Calculated properties

formula & symmetry & theory & remark & bulk modulus [GPa] \\
\hline
Mg3CdZn4Te8 & P3m1 & PET-OMAD-S (machine-learned potential) & - & 41 \\
Ga2Al3As4Sb & R3m & PBEsol & - & 66 \\
ZrVW & No. 129 & PBEsol & - & 157 \\
TiMo$_2$Nb$_3$C$_3$ & No. 146 & PBEsol & - & 238 \\
ScTa$_2$Ru$_3$ & No. 123 & PBEsol & - & 223 \\
TiTaP & No. 59 & MACE-MPA-0 (machine-learned potential) & doubtful: it relaxed to a cell whose proportions differ from the given one's by over 8% & 177 \\
TaRuCoZn & No. 216 & HISS & - & 254 \\
Ba$_2$AgAs & No. 225 & PBEsol & - & 37 \\